DFT results

## TlRb₂NaF₆ in R3̄, No. 148
PBEsol results
static k value: 10

## OsRbCsO₂F₄ in Cm, No. 8
SOGGA11 results
calculated energy gap: 1.5 eV